First-principles data

- HfSnP$_{2}$Cl$_{2}$ (Pm, monoclinic): PBE+D3(BJ) mean first-shell distance ⟨R⟩ for the Cl site 2.469 Å
- Ti$_{2}$P$_{2}$As$_{3}$Cl$_{3}$ (Cm, monoclinic): PBE+D3(BJ) mean first-shell distance ⟨R⟩ for the Cl site 2.700 Å